Relaxed structures from a DFT study of IrCl3 adsorbed on Si-terminated IrSi(011) (axes b < a < c) precovered with 3.8 N(CH3)2 per nm²

They can include metastable forms and reference structures, such as a clean host or a free molecule. Learned potentials proposed many of the starting structures, and made any amorphous part.

A slab (C12Cl3H36Ir49N6Si48), relaxed in rev-vdW-DF2 with the first 48 atoms held:
154
Lattice="13.176 0 0 -5.5698 11.9409 0 0 0 25" pbc="T T F"
Si 6.923 2.416 6
Si -0.296 2.818 6
Si 2.237 5.401 6
Si 8.194 5.803 6
Si -2.449 8.386 6
Si 3.507 8.788 6
Si 6.04 11.371 6
Si -1.179 11.774 6
Ir 0.398 0.6 6.788
Ir 4.62 2.107 6.788
Ir 8.888 3.585 6.788
Ir -0.066 5.092 6.788
Ir 4.201 6.571 6.788
Ir 8.423 8.078 6.788
Ir -0.485 9.556 6.788
Ir 3.737 11.063 6.788
Ir 6.696 0.194 7.05
Ir 10.963 1.672 7.05
Ir 2.009 3.179 7.05
Ir 6.277 4.657 7.05
Ir -2.677 6.164 7.05
Ir 1.59 7.643 7.05
Ir 5.812 9.15 7.05
Ir -3.096 10.628 7.05
Si 2.703 0.961 7.837
Si 8.66 1.364 7.837
Si 11.193 3.947 7.837
Si 3.973 4.349 7.837
Si 6.506 6.932 7.837
Si -0.713 7.334 7.837
Si 1.82 9.917 7.837
Si 7.777 10.319 7.837
Si 12.434 0.724 8.916
Si 5.215 1.126 8.916
Si 7.747 3.709 8.916
Si 0.528 4.111 8.916
Si 3.061 6.694 8.916
Si 9.018 7.096 8.916
Si -1.625 9.68 8.916
Si 4.331 10.082 8.916
Ir 10.131 0.415 9.704
Ir 1.222 1.894 9.704
Ir 5.444 3.401 9.704
Ir 9.712 4.879 9.704
Ir 0.758 6.386 9.704
Ir 5.025 7.864 9.704
Ir -3.929 9.371 9.704
Ir 0.339 10.849 9.704
Ir 3.317 0.006 9.905
Ir 7.512 1.492 9.906
Ir -1.383 2.967 9.91
Ir 2.845 4.499 9.906
Ir 7.112 5.949 9.914
Ir -1.858 7.482 9.884
Ir 2.434 8.947 9.879
Ir 6.637 10.467 9.894
Si -1.186 5.261 10.703
Si 7.301 8.25 10.73
Si 0.135 8.615 10.685
Si 2.633 11.229 10.735
Si -4.554 11.603 10.738
Si 3.525 2.28 10.754
Si 9.474 2.646 10.803
Si 4.885 5.589 10.776
Si 6.147 2.489 11.776
Si -0.769 11.081 11.847
Si 0.116 2.091 11.923
Si 8.619 5.097 11.922
Si 1.416 5.472 11.908
Si 3.97 8.108 11.912
Si -3.306 8.488 11.93
Si 5.207 11.485 11.91
Ir 2.177 3.221 12.514
Ir -2.52 6.26 12.485
Ir 1.617 7.819 12.456
Ir -3.103 10.811 12.531
Ir 6.887 0.279 12.618
Ir 10.949 1.887 12.588
Ir 5.991 9.253 12.551
Ir -0.497 4.326 12.72
Ir 6.348 4.851 12.707
Ir 3.665 5.859 12.713
Ir 7.97 7.284 12.737
Ir -1.015 8.828 12.716
Ir 3.323 10.284 12.749
Ir 7.446 11.806 12.745
Ir 4.181 1.24 12.761
Ir 8.388 2.91 12.929
Si 0.986 9.966 13.365
Si 1.849 1.006 13.634
Si -0.321 6.616 13.61
Si 5.661 7.034 13.63
Si 8.222 9.589 13.629
Si 9.167 0.618 13.705
Si 10.426 4.085 13.654
Si 4.022 3.83 13.931
Ir 5.95 2.564 14.142
H 0.081 2.623 15.107
H -2.74 8.612 15.135
H 9.706 6.259 15.23
H 3.702 8.39 15.189
H 11.455 0.118 15.308
N 1.532 1.118 15.34
N -0.053 6.71 15.325
N 5.418 7.173 15.345
N 8.479 9.355 15.341
N 9.344 0.203 15.385
N 10.432 4.3 15.372
H 0.427 4.679 15.468
H -0.366 8.795 15.503
Cl 5.048 0.899 15.568
H 10.998 2.335 15.741
H 1.712 11.845 15.722
H 7.124 6.022 15.765
H 6.443 9.438 15.8
C 0.616 2.085 15.903
Cl 7.38 3.174 15.884
Cl 3.462 4.199 15.946
C 4.241 7.784 15.935
C -3.453 8.893 15.924
H -2.771 11.488 15.9
C 9.964 5.516 15.999
C 5.052 11.873 16.006
C 0.334 5.559 16.113
C -0.062 7.931 16.11
C 2.668 11.765 16.247
C 10.667 3.216 16.297
C 6.233 6.412 16.276
H 3.545 7.02 16.329
C 7.412 9.583 16.293
H 5.086 10.818 16.319
C 2.155 0.303 16.359
H -0.127 1.569 16.538
H 1.152 2.818 16.532
H 0.939 8.133 16.54
H 9.068 5.311 16.614
H 1.311 5.734 16.597
H -3.644 8.011 16.559
H -2.973 9.655 16.563
H 2.797 10.724 16.604
H 5.681 5.55 16.686
H -2.435 5.95 16.656
H 7.438 10.6 16.727
H 4.533 8.442 16.776
H 10.768 0.548 16.915
H 9.75 2.956 16.857
H -0.404 5.35 16.91
H 2.774 0.926 17.029
H 11.453 3.492 17.025
H -0.776 7.843 16.951
H -4.185 11.747 16.976
H 8.187 0.49 17.127
H 6.552 7.046 17.123
H 7.492 8.869 17.129

A slab (C12Cl3H36Ir49N6Si48), relaxed in rev-vdW-DF2 with the first 48 atoms held:
154
Lattice="13.176 0 0 -5.5698 11.9409 0 0 0 25" pbc="T T F"
Si 6.923 2.416 6
Si -0.296 2.818 6
Si 2.237 5.401 6
Si 8.194 5.803 6
Si -2.449 8.386 6
Si 3.507 8.788 6
Si 6.04 11.371 6
Si -1.179 11.774 6
Ir 0.398 0.6 6.788
Ir 4.62 2.107 6.788
Ir 8.888 3.585 6.788
Ir -0.066 5.092 6.788
Ir 4.201 6.571 6.788
Ir 8.423 8.078 6.788
Ir -0.485 9.556 6.788
Ir 3.737 11.063 6.788
Ir 6.696 0.194 7.05
Ir 10.963 1.672 7.05
Ir 2.009 3.179 7.05
Ir 6.277 4.657 7.05
Ir -2.677 6.164 7.05
Ir 1.59 7.643 7.05
Ir 5.812 9.15 7.05
Ir -3.096 10.628 7.05
Si 2.703 0.961 7.837
Si 8.66 1.364 7.837
Si 11.193 3.947 7.837
Si 3.973 4.349 7.837
Si 6.506 6.932 7.837
Si -0.713 7.334 7.837
Si 1.82 9.917 7.837
Si 7.777 10.319 7.837
Si 12.434 0.724 8.916
Si 5.215 1.126 8.916
Si 7.747 3.709 8.916
Si 0.528 4.111 8.916
Si 3.061 6.694 8.916
Si 9.018 7.096 8.916
Si -1.625 9.68 8.916
Si 4.331 10.082 8.916
Ir 10.131 0.415 9.704
Ir 1.222 1.894 9.704
Ir 5.444 3.401 9.704
Ir 9.712 4.879 9.704
Ir 0.758 6.386 9.704
Ir 5.025 7.864 9.704
Ir -3.929 9.371 9.704
Ir 0.339 10.849 9.704
Ir 7.513 1.501 9.889
Ir -1.376 2.952 9.888
Ir 2.832 4.507 9.93
Ir 7.126 5.956 9.917
Ir -1.864 7.477 9.869
Ir 2.419 8.927 9.883
Ir 6.63 10.469 9.882
Ir -2.258 11.916 9.888
Si 3.499 2.263 10.717
Si 9.509 2.635 10.732
Si -1.192 5.263 10.659
Si 4.85 5.625 10.702
Si 7.306 8.264 10.682
Si 0.114 8.61 10.718
Si 2.624 11.213 10.699
Si -4.541 11.588 10.711
Si 0.117 2.052 11.914
Si 6.059 2.455 11.916
Si 8.58 5.038 11.907
Si 1.367 5.434 11.901
Si 3.892 8.039 11.886
Si -3.295 8.45 11.922
Si -0.785 10.998 11.94
Si 5.16 11.456 11.926
Ir -2.549 6.207 12.439
Ir 6.819 0.234 12.461
Ir 10.939 1.835 12.546
Ir 2.151 3.201 12.516
Ir 6.23 4.744 12.523
Ir 1.567 7.78 12.483
Ir 5.943 9.224 12.487
Ir -3.128 10.752 12.533
Ir -0.555 4.257 12.64
Ir 4.14 1.266 12.725
Ir 8.327 2.816 12.731
Ir 3.629 5.777 12.692
Ir 7.953 7.24 12.657
Ir 3.258 10.23 12.719
Ir 7.436 11.769 12.693
Ir -1.029 8.755 12.758
Si 5.677 7.104 13.487
Si 9.019 0.594 13.59
Si 1.819 0.944 13.644
Si 10.332 4.019 13.61
Si -0.331 6.498 13.598
Si 8.138 9.565 13.612
Si 0.967 9.932 13.615
Si 4.341 3.54 13.674
Ir 5.154 5.509 14.936
H -0.542 1.695 15.027
H 0.447 4.154 15.007
H -2.872 6.444 15.068
H -1.16 10.915 15.156
N 9.083 0.567 15.322
N 1.478 1.144 15.341
N 10.335 4.352 15.312
N 0.064 6.218 15.261
H -2.851 9.223 15.34
N 8.225 9.349 15.333
N 0.809 10.211 15.324
H 5.359 11.526 15.384
H 6.131 9.242 15.576
H 7.948 2.329 15.738
H 7.034 0.819 15.845
C 0.139 1.397 15.838
Cl 4.466 3.024 15.791
C 0.52 4.937 15.777
C 10.124 5.685 15.845
H -0.219 8.202 15.847
H 2.74 9.495 15.78
H 10.489 2.356 15.901
C -0.398 10.736 15.927
H 3.378 0.582 16.049
C 8.02 1.269 16.044
C -3.699 9.143 16.036
H 1.575 5.01 16.102
C 4.558 11.836 16.073
H 9.084 5.798 16.2
C 7.051 9.138 16.17
H 12.904 0.49 16.323
C 0.037 7.233 16.288
C 1.863 9.931 16.279
C 2.378 0.809 16.425
C 10.402 3.348 16.351
Cl 3.741 6.677 16.411
H -3.684 8.145 16.509
H -0.194 11.688 16.453
H 0.165 2.199 16.598
H -0.093 4.641 16.649
Cl 6.77 5.322 16.598
H 7.059 8.13 16.622
H 4.204 10.933 16.598
H -2.368 5.861 16.693
H -0.816 10.034 16.676
H 10.569 0.565 16.833
H 1.021 7.294 16.778
H -3.563 9.889 16.84
H 2.156 10.846 16.815
H 9.506 3.384 16.994
H 11.282 3.526 16.998
H 1.52 9.211 17.041
H 7.022 9.884 16.987
H -3.575 11.874 16.982
H 8.212 1.242 17.127
H 2.458 1.649 17.139
H -0.713 6.987 17.065

A slab (C12Cl3H36Ir49N6Si48), relaxed in rev-vdW-DF2 with the first 48 atoms held:
154
Lattice="13.176 0 0 -5.5698 11.9409 0 0 0 25" pbc="T T F"
Si 6.923 2.416 6
Si -0.296 2.818 6
Si 2.237 5.401 6
Si 8.194 5.803 6
Si -2.449 8.386 6
Si 3.507 8.788 6
Si 6.04 11.371 6
Si -1.179 11.774 6
Ir 0.398 0.6 6.788
Ir 4.62 2.107 6.788
Ir 8.888 3.585 6.788
Ir -0.066 5.092 6.788
Ir 4.201 6.571 6.788
Ir 8.423 8.078 6.788
Ir -0.485 9.556 6.788
Ir 3.737 11.063 6.788
Ir 6.696 0.194 7.05
Ir 10.963 1.672 7.05
Ir 2.009 3.179 7.05
Ir 6.277 4.657 7.05
Ir -2.677 6.164 7.05
Ir 1.59 7.643 7.05
Ir 5.812 9.15 7.05
Ir -3.096 10.628 7.05
Si 2.703 0.961 7.837
Si 8.66 1.364 7.837
Si 11.193 3.947 7.837
Si 3.973 4.349 7.837
Si 6.506 6.932 7.837
Si -0.713 7.334 7.837
Si 1.82 9.917 7.837
Si 7.777 10.319 7.837
Si 12.434 0.724 8.916
Si 5.215 1.126 8.916
Si 7.747 3.709 8.916
Si 0.528 4.111 8.916
Si 3.061 6.694 8.916
Si 9.018 7.096 8.916
Si -1.625 9.68 8.916
Si 4.331 10.082 8.916
Ir 10.131 0.415 9.704
Ir 1.222 1.894 9.704
Ir 5.444 3.401 9.704
Ir 9.712 4.879 9.704
Ir 0.758 6.386 9.704
Ir 5.025 7.864 9.704
Ir -3.929 9.371 9.704
Ir 0.339 10.849 9.704
Ir 7.513 1.501 9.888
Ir -1.376 2.951 9.887
Ir 2.832 4.507 9.929
Ir 7.126 5.956 9.917
Ir -1.864 7.477 9.869
Ir 2.419 8.927 9.883
Ir 6.63 10.469 9.882
Ir -2.258 11.915 9.888
Si 3.499 2.263 10.716
Si 9.509 2.634 10.731
Si -1.192 5.262 10.658
Si 4.85 5.625 10.702
Si 7.306 8.264 10.682
Si 0.114 8.61 10.717
Si 2.624 11.213 10.698
Si -4.542 11.588 10.711
Si 0.116 2.051 11.915
Si 6.059 2.455 11.916
Si 8.58 5.037 11.907
Si 1.367 5.433 11.901
Si 3.893 8.038 11.887
Si -3.295 8.449 11.921
Si -0.785 10.997 11.94
Si 5.16 11.455 11.926
Ir -2.55 6.206 12.438
Ir 6.819 0.234 12.461
Ir 10.939 1.834 12.545
Ir 2.151 3.2 12.513
Ir 6.229 4.744 12.524
Ir 1.567 7.78 12.483
Ir 5.944 9.223 12.487
Ir -3.128 10.751 12.532
Ir -0.555 4.257 12.64
Ir 4.139 1.265 12.724
Ir 8.326 2.814 12.729
Ir 3.628 5.777 12.692
Ir 7.952 7.239 12.656
Ir 3.258 10.229 12.718
Ir 7.436 11.768 12.693
Ir -1.029 8.754 12.757
Si 5.679 7.104 13.488
Si 9.019 0.593 13.589
Si 1.82 0.943 13.644
Si 10.332 4.017 13.608
Si -0.333 6.497 13.598
Si 8.14 9.563 13.611
Si 0.967 9.931 13.615
Si 4.34 3.539 13.673
Ir 5.149 5.51 14.937
H -0.533 1.715 15.03
H 0.454 4.157 15.005
H -2.877 6.439 15.069
H -1.16 10.899 15.165
N 9.082 0.566 15.322
N 1.481 1.143 15.34
N 10.33 4.348 15.31
N 0.059 6.218 15.262
H -2.846 9.18 15.328
N 8.231 9.345 15.332
N 0.813 10.204 15.325
H 5.36 11.528 15.382
H 6.138 9.255 15.581
H 7.944 2.325 15.742
H 7.033 0.814 15.844
C 0.145 1.41 15.84
Cl 4.454 3.027 15.791
C 0.519 4.939 15.778
C 10.112 5.68 15.843
H -0.229 8.201 15.849
H 2.749 9.495 15.771
H 10.492 2.352 15.897
C -0.392 10.727 15.933
H 3.377 0.565 16.044
C 8.018 1.264 16.045
C -3.692 9.126 16.03
H 1.571 5.015 16.109
C 4.559 11.836 16.071
H 9.067 5.791 16.187
C 7.058 9.147 16.173
H 12.902 0.508 16.326
C 10.401 3.343 16.349
C 0.021 7.231 16.291
C 1.871 9.923 16.276
C 2.379 0.797 16.422
Cl 3.735 6.683 16.406
H -3.693 8.134 16.516
H -0.19 11.683 16.452
H 0.181 2.213 16.598
H -0.098 4.637 16.645
Cl 6.758 5.322 16.606
H 7.061 8.141 16.63
H 4.208 10.932 16.596
H -2.391 5.855 16.699
H -0.804 10.027 16.687
H 10.571 0.564 16.831
H 1 7.292 16.792
H -3.535 9.88 16.823
H 2.161 10.836 16.816
H 9.504 3.375 16.991
H 11.279 3.524 16.996
H 1.534 9.195 17.033
H 7.037 9.898 16.987
H -3.579 11.861 16.974
H 8.21 1.234 17.128
H 2.465 1.632 17.14
H -0.738 6.984 17.059

A slab (C12Cl3H36Ir49N6Si48), relaxed in rev-vdW-DF2 with the first 48 atoms held:
154
Lattice="13.176 0 0 -5.5698 11.9409 0 0 0 25" pbc="T T F"
Si 6.923 2.416 6
Si -0.296 2.818 6
Si 2.237 5.401 6
Si 8.194 5.803 6
Si -2.449 8.386 6
Si 3.507 8.788 6
Si 6.04 11.371 6
Si -1.179 11.774 6
Ir 0.398 0.6 6.788
Ir 4.62 2.107 6.788
Ir 8.888 3.585 6.788
Ir -0.066 5.092 6.788
Ir 4.201 6.571 6.788
Ir 8.423 8.078 6.788
Ir -0.485 9.556 6.788
Ir 3.737 11.063 6.788
Ir 6.696 0.194 7.05
Ir 10.963 1.672 7.05
Ir 2.009 3.179 7.05
Ir 6.277 4.657 7.05
Ir -2.677 6.164 7.05
Ir 1.59 7.643 7.05
Ir 5.812 9.15 7.05
Ir -3.096 10.628 7.05
Si 2.703 0.961 7.837
Si 8.66 1.364 7.837
Si 11.193 3.947 7.837
Si 3.973 4.349 7.837
Si 6.506 6.932 7.837
Si -0.713 7.334 7.837
Si 1.82 9.917 7.837
Si 7.777 10.319 7.837
Si 12.434 0.724 8.916
Si 5.215 1.126 8.916
Si 7.747 3.709 8.916
Si 0.528 4.111 8.916
Si 3.061 6.694 8.916
Si 9.018 7.096 8.916
Si -1.625 9.68 8.916
Si 4.331 10.082 8.916
Ir 10.131 0.415 9.704
Ir 1.222 1.894 9.704
Ir 5.444 3.401 9.704
Ir 9.712 4.879 9.704
Ir 0.758 6.386 9.704
Ir 5.025 7.864 9.704
Ir -3.929 9.371 9.704
Ir 0.339 10.849 9.704
Ir 7.519 1.502 9.892
Ir -1.377 2.951 9.89
Ir 2.82 4.478 9.864
Ir 7.102 5.952 9.938
Ir -1.865 7.474 9.864
Ir 2.425 8.929 9.871
Ir 6.628 10.464 9.889
Ir -2.253 11.918 9.886
Si 3.505 2.269 10.666
Si 9.519 2.631 10.743
Si -1.17 5.253 10.665
Si 7.285 8.262 10.72
Si 0.129 8.602 10.699
Si 2.632 11.215 10.704
Si -4.555 11.599 10.708
Si 4.741 5.661 10.776
Si 0.105 2.073 11.923
Si 6.098 2.444 11.874
Si 8.579 5.053 11.89
Si 1.449 5.473 11.916
Si 3.949 8.06 11.906
Si -3.291 8.45 11.913
Si -0.75 10.971 11.922
Si 5.192 11.472 11.942
Ir 2.169 3.242 12.429
Ir -2.536 6.216 12.416
Ir 6.837 0.226 12.489
Ir 6.235 4.766 12.504
Ir 1.592 7.797 12.464
Ir -3.103 10.753 12.479
Ir 10.945 1.859 12.582
Ir 5.987 9.241 12.56
Ir 4.133 1.22 12.668
Ir 8.331 2.829 12.732
Ir -0.514 4.294 12.668
Ir 7.964 7.248 12.699
Ir -1.019 8.748 12.738
Ir 3.295 10.235 12.706
Ir 7.478 11.8 12.732
Ir 3.739 5.925 12.955
Si 4.334 3.407 13.497
Si 9.027 0.608 13.619
Si 1.866 0.95 13.615
Si 10.334 4.065 13.598
Si -0.333 6.529 13.624
Si 8.203 9.583 13.631
Si 0.994 9.93 13.596
Si 5.757 7.058 13.686
Ir 5.134 4.851 15.002
H 9.869 6.523 15.03
H -2.599 9.227 15.103
H 0.183 4.258 15.22
H 5.607 11.644 15.18
N 9.209 0.415 15.342
N 1.771 1.319 15.31
H -0.331 1.445 15.315
N 10.052 4.432 15.271
N -0.223 6.319 15.346
N 8.506 9.533 15.346
N 0.942 10.063 15.326
H -0.897 11.059 15.331
Cl 2.972 5.701 15.399
H 3.865 1.438 15.572
C 9.6 5.73 15.744
H 7.268 1.094 15.781
H -0.581 8.323 15.793
H 2.078 8.335 15.837
H 10.2 2.438 15.868
H 8.502 5.741 15.884
Cl 5.87 7.272 15.856
C -3.329 9.476 15.888
H 6.518 9.84 15.944
H 2.987 9.852 15.88
C 0.517 1.514 16.013
C -0.048 5.024 15.977
C -0.118 10.747 16.043
C 4.852 11.853 15.951
C 2.935 1.574 16.144
C 2.002 9.406 16.091
C 8.159 0.709 16.294
C 9.964 3.417 16.296
C -0.477 7.365 16.31
H -3.036 10.448 16.33
C 7.523 9.811 16.372
H 0.499 2.506 16.497
H 2.923 2.606 16.541
H -0.959 4.724 16.519
H 4.656 10.92 16.513
Cl 6.292 3.705 16.603
H 0.234 11.651 16.568
H 10.849 0.64 16.669
H 8.951 3.395 16.729
H 0.787 5.058 16.7
H 10.064 5.953 16.723
H -3.274 8.709 16.684
H 0.382 0.762 16.813
H -0.587 10.09 16.798
H -1.407 7.165 16.875
H 7.732 10.781 16.861
H 2.323 11.751 16.872
H 2.958 0.876 17.003
H 8.484 1.47 17.023
H 0.346 7.435 17.043
H 10.675 3.627 17.122
H 7.548 9.033 17.155
H 1.799 9.492 17.169

A slab (C12Cl3H36Ir49N6Si48, net moment 1.6 μB), relaxed in rev-vdW-DF2 with the first 48 atoms held:
154
Lattice="13.176 0 0 -5.5698 11.9409 0 0 0 30" pbc="T T F"
Si 6.923 2.416 6
Si -0.296 2.818 6
Si 2.237 5.401 6
Si 8.194 5.803 6
Si -2.449 8.386 6
Si 3.507 8.788 6
Si 6.04 11.371 6
Si -1.179 11.774 6
Ir 0.398 0.6 6.788
Ir 4.62 2.107 6.788
Ir 8.888 3.585 6.788
Ir -0.066 5.092 6.788
Ir 4.201 6.571 6.788
Ir 8.423 8.078 6.788
Ir -0.485 9.556 6.788
Ir 3.737 11.063 6.788
Ir 6.696 0.194 7.05
Ir 10.963 1.672 7.05
Ir 2.009 3.179 7.05
Ir 6.277 4.657 7.05
Ir -2.677 6.164 7.05
Ir 1.59 7.643 7.05
Ir 5.812 9.15 7.05
Ir -3.096 10.628 7.05
Si 2.703 0.961 7.837
Si 8.66 1.364 7.837
Si 11.193 3.947 7.837
Si 3.973 4.349 7.837
Si 6.506 6.932 7.837
Si -0.713 7.334 7.837
Si 1.82 9.917 7.837
Si 7.777 10.319 7.837
Si 12.434 0.724 8.916
Si 5.215 1.126 8.916
Si 7.747 3.709 8.916
Si 0.528 4.111 8.916
Si 3.061 6.694 8.916
Si 9.018 7.096 8.916
Si -1.625 9.68 8.916
Si 4.331 10.082 8.916
Ir 10.131 0.415 9.704
Ir 1.222 1.894 9.704
Ir 5.444 3.401 9.704
Ir 9.712 4.879 9.704
Ir 0.758 6.386 9.704
Ir 5.025 7.864 9.704
Ir -3.929 9.371 9.704
Ir 0.339 10.849 9.704
Ir 7.507 1.499 9.895
Ir -1.37 2.965 9.882
Ir 2.825 4.488 9.889
Ir 7.118 5.948 9.895
Ir -1.858 7.467 9.897
Ir 2.433 8.939 9.885
Ir 6.63 10.461 9.878
Ir -2.262 11.919 9.897
Si 3.491 2.278 10.71
Si 9.517 2.637 10.694
Si -1.178 5.242 10.726
Si 4.818 5.62 10.72
Si 7.315 8.239 10.683
Si 0.136 8.614 10.692
Si 2.626 11.231 10.721
Si -4.563 11.61 10.725
Si 0.124 2.082 11.927
Si 6.069 2.482 11.92
Si 8.614 5.06 11.922
Si 1.39 5.452 11.933
Si 3.931 8.049 11.923
Si -3.255 8.438 11.882
Si -0.79 11.061 11.882
Si 5.198 11.462 11.92
Ir 6.847 0.246 12.542
Ir 10.953 1.842 12.505
Ir 2.142 3.234 12.526
Ir 6.271 4.816 12.508
Ir -2.531 6.221 12.508
Ir 1.6 7.779 12.477
Ir 5.96 9.224 12.454
Ir -3.115 10.784 12.53
Ir 4.154 1.306 12.711
Ir 8.343 2.817 12.684
Ir 3.669 5.803 12.746
Ir 7.965 7.264 12.71
Ir -1.011 8.794 12.722
Ir 3.305 10.254 12.727
Ir 7.458 11.802 12.749
Ir -0.539 4.283 12.763
Si 8.174 9.559 13.382
Si 0.975 9.957 13.377
Si 9.079 0.635 13.625
Si 1.869 1.019 13.634
Si 4.35 3.571 13.639
Si 10.313 3.956 13.621
Si -0.33 6.572 13.613
Si 5.658 6.968 13.592
H 7.919 4.048 15.111
H 5.365 1.459 15.222
H 3.537 7.868 15.239
H 11.229 1.279 15.33
N 4.67 3.446 15.34
N 10.018 4.172 15.309
N -0.039 6.72 15.32
N 5.592 7.413 15.272
N 9.256 0.544 15.351
N 1.776 1.061 15.368
H 1.312 3.104 15.402
H 1.467 5.256 15.353
H -1.436 8.285 15.529
H 7.642 7.037 15.587
H -3.326 10.964 15.614
H 4.046 5.408 15.74
H 1.731 11.778 15.697
H -1.121 4.349 15.77
C 8.692 4.06 15.898
C 4.419 8.013 15.881
C 10.53 0.771 16.013
C 5.167 2.237 15.975
C 0.993 5.986 16.025
H 4.561 9.103 16.024
C 1.36 2.248 16.09
C 6.799 7.559 16.064
C -0.601 7.822 16.078
H 7.083 8.627 16.186
C -3.692 11.817 16.203
C 2.678 11.922 16.235
C 11.082 4.374 16.277
C 4.443 4.534 16.271
H 0.156 8.61 16.278
H 5.421 11.753 16.328
H 1.779 6.671 16.395
H 0.358 2.107 16.544
H 6.106 2.448 16.522
H 8.599 3.135 16.495
H 8.502 4.911 16.574
H 4.435 1.842 16.706
H 3.001 10.947 16.651
H -4.669 11.549 16.651
H 5.377 4.826 16.787
H -2.205 5.342 16.798
H 10.392 1.389 16.918
H 2.067 2.485 16.907
H 0.58 5.45 16.902
H 4.221 7.565 16.873
H 2.589 0.055 17.03
H 11.063 3.58 17.046
H 3.711 4.234 17.046
H 8.064 0.663 17.086
H 6.655 7.131 17.072
H -0.983 7.466 17.052
Cl 8.606 6.107 19.055
Cl 8.89 2.807 19.302
Ir 8.235 4.514 20.545
Cl 7.526 4.528 22.612

A slab (C12H36Ir48N6Si48), relaxed in rev-vdW-DF2 with the first 48 atoms held:
150
Lattice="13.176 0 0 -5.5698 11.9409 0 0 0 25" pbc="T T F"
Si 6.923 2.416 6
Si -0.296 2.818 6
Si 2.237 5.401 6
Si 8.194 5.803 6
Si -2.449 8.386 6
Si 3.507 8.788 6
Si 6.04 11.371 6
Si -1.179 11.774 6
Ir 0.398 0.6 6.788
Ir 4.62 2.107 6.788
Ir 8.888 3.585 6.788
Ir -0.066 5.092 6.788
Ir 4.201 6.571 6.788
Ir 8.423 8.078 6.788
Ir -0.485 9.556 6.788
Ir 3.737 11.063 6.788
Ir 6.696 0.194 7.05
Ir 10.963 1.672 7.05
Ir 2.009 3.179 7.05
Ir 6.277 4.657 7.05
Ir -2.677 6.164 7.05
Ir 1.59 7.643 7.05
Ir 5.812 9.15 7.05
Ir -3.096 10.628 7.05
Si 2.703 0.961 7.837
Si 8.66 1.364 7.837
Si 11.193 3.947 7.837
Si 3.973 4.349 7.837
Si 6.506 6.932 7.837
Si -0.713 7.334 7.837
Si 1.82 9.917 7.837
Si 7.777 10.319 7.837
Si 12.434 0.724 8.916
Si 5.215 1.126 8.916
Si 7.747 3.709 8.916
Si 0.528 4.111 8.916
Si 3.061 6.694 8.916
Si 9.018 7.096 8.916
Si -1.625 9.68 8.916
Si 4.331 10.082 8.916
Ir 10.131 0.415 9.704
Ir 1.222 1.894 9.704
Ir 5.444 3.401 9.704
Ir 9.712 4.879 9.704
Ir 0.758 6.386 9.704
Ir 5.025 7.864 9.704
Ir -3.929 9.371 9.704
Ir 0.339 10.849 9.704
Ir 7.514 1.499 9.881
Ir -1.375 2.96 9.885
Ir 2.836 4.499 9.892
Ir 7.116 5.956 9.909
Ir -1.862 7.471 9.88
Ir 2.424 8.933 9.883
Ir 6.63 10.462 9.901
Ir -2.254 11.921 9.893
Si 3.504 2.27 10.691
Si 9.509 2.638 10.719
Si -1.182 5.253 10.7
Si 4.818 5.631 10.73
Si 7.315 8.25 10.718
Si 0.127 8.612 10.715
Si 2.623 11.222 10.71
Si -4.544 11.594 10.712
Si 0.117 2.082 11.921
Si 6.115 2.462 11.876
Si 8.618 5.069 11.931
Si 1.394 5.498 11.932
Si 3.898 8.089 11.874
Si -3.294 8.466 11.922
Si -0.758 11.028 11.931
Si 5.193 11.458 11.934
Ir 6.839 0.248 12.492
Ir 10.954 1.84 12.521
Ir 2.141 3.266 12.472
Ir -2.521 6.234 12.486
Ir 1.579 7.821 12.516
Ir 5.966 9.226 12.536
Ir -3.104 10.782 12.522
Ir 6.273 4.793 12.567
Ir 4.143 1.29 12.725
Ir 8.35 2.827 12.728
Ir -0.526 4.282 12.708
Ir 7.986 7.275 12.733
Ir -1.031 8.796 12.726
Ir 3.28 10.264 12.726
Ir 7.476 11.796 12.722
Ir 3.672 5.856 12.788
Si 4.366 3.579 13.363
Si 5.663 7.013 13.377
Si 9.032 0.611 13.62
Si 1.853 0.988 13.613
Si 10.342 3.992 13.606
Si -0.328 6.57 13.603
Si 8.19 9.59 13.632
Si 0.971 9.951 13.618
H 8.218 5.049 15.175
H -0.919 11.273 15.225
N 9.224 0.549 15.35
H -0.372 1.156 15.306
N 1.722 1.283 15.322
N 10.158 4.242 15.319
H 1.516 5.207 15.284
N -0.144 6.496 15.331
N 0.826 10.112 15.346
H 5.367 11.269 15.27
N 8.27 9.563 15.374
H -2.932 10.272 15.414
H 3.768 1.7 15.586
H -1.899 7.59 15.643
H 6.321 8.812 15.642
H 7.624 1.88 15.66
H -1.037 3.653 15.673
H 2.609 9.051 15.69
C 9.023 4.924 15.914
C 0.457 1.227 16.025
C 1.008 5.895 15.977
C -0.152 10.99 15.96
C 4.759 11.818 16.005
C -3.694 9.882 16.102
C 8.431 1.387 16.226
C 2.839 1.641 16.172
C 11.236 3.936 16.234
C -0.967 7.34 16.173
C 7.237 8.997 16.221
C 1.876 9.664 16.239
H 9.311 5.928 16.286
H 1.746 6.65 16.311
H 0.312 11.92 16.342
H -0.466 8.288 16.438
H 10.981 0.604 16.526
H 0.32 2.139 16.635
H -3.288 8.983 16.606
H 0.4 0.357 16.709
H 9.048 2.172 16.7
H 2.669 2.621 16.661
H 7.563 8.043 16.681
H 2.409 10.517 16.691
H 8.616 4.352 16.769
H -0.653 10.489 16.812
H 4.402 11.095 16.763
H 10.972 3.097 16.91
H -1.692 4.806 16.865
H 0.691 5.316 16.867
H -3.887 10.637 16.889
H 7.972 0.79 17.038
H 2.988 0.887 16.971
H 6.989 9.697 17.041
H -1.231 6.817 17.111
H 1.462 9.053 17.064
